A-type La2O3, nitrogen-for-oxygen substitution neighboring a fluorine-for-oxygen substitution, charge -1, spin 1/2, on the O site with 6 La at a mean 2.73 Å and the O site with 4 La at a mean 2.39 Å, about Cs symmetry, nucleus: La with 1 N at 2.33 Å, 5 O at 2.35 to 2.89 Å and 1 F at 2.82 Å, 3.73 Å from the atom with the most spin, mean of 2 alike by DD-PBE0 on HSE06 geometries (remark: hardly checked against measurements for such a metal; this charge is never the stable one; the defect's images may have set the spin's place; the orbital term is left out, and may be large; the isotropic part lacks core polarization) → isotropic ¹³⁹La hyperfine coupling a -13.2 MHz, axial ¹³⁹La hyperfine coupling b (A∥ = a + 2b) 2.00 MHz